Computed values

crystal  space group  system  functional  net magnetic moment μ [μ_B/atom]
(100)-oriented SrLaNiO4 surface  I4mm, tetragonal  9.5 Å thick film  HSE06  0.1